First-principles data

Calculations on monoclinic Al$_{2}$AgS$_{3}$I (Cm, no. 8) with DFT-LDA (remark: doubtful) yield a direction-averaged hole mass m$_{h}$ (harmonic mean) of 1.032 mₑ.

Calculations on monoclinic Al$_{2}$GaP$_{3}$ (Cc, no. 9) ([100] axis strained uniaxially by -2%) with GGA-PBEsol yield a direction-averaged hole mass m$_{h}$ (harmonic mean) of 0.314 mₑ, a ΔE vs. the undeformed cell of 3.308 meV atom⁻¹ and an axial stress under uniaxial loading (tensile positive) of -2.537 GPa.

With GGA-PBEsol, we obtain for AlB4N5 (I-4m2) (remark: doubtful) a direction-averaged hole mass m$_{h}$ (harmonic mean) of 0.943 mₑ.

With GGA-PBEsol, we obtain for PbHfS3 (R3c) (-2.4% biaxial strain in the (0001) plane) a direction-averaged hole mass m$_{h}$ (harmonic mean) of 0.565 mₑ, a ΔE vs. the undeformed cell of 11.55 meV atom⁻¹ and a mean in-plane normal stress in the tension-positive convention of -3.259 GPa.

With PBEsol+SOC, we obtain for CsNaMg2P2 (P4mm) a direction-averaged hole mass m$_{h}$ (harmonic mean) of 0.709 mₑ.

Calculations on gamma-TeO$_{2}$ (+4.5% [010]/[100] shear strain) with r2SCAN meta-GGA (remark: doubtful: two programs disagree under PBEsol) yield a direction-averaged hole mass m$_{h}$ (harmonic mean) of 3.500 mₑ.

Calculations on trigonal Li$_{2}$TeF$_{6}$ (P$\bar{3}$1m, no. 162) (P$\bar{3}$1m ordering, 33% unlike pairs) with r2SCAN meta-GGA yield a direction-averaged hole mass m$_{h}$ (harmonic mean) of 2.770 mₑ and an energy relative to the P$\bar{3}$1m ordering with 67% unlike pairs of 484.6 meV atom⁻¹.

Calculations on trigonal TiAu$_{2}$F$_{6}$ (P$\bar{3}$1m, no. 162) with rMS-RPBEl (remark: doubtful) yield a direction-averaged hole mass m$_{h}$ (harmonic mean) of 3.168 mₑ.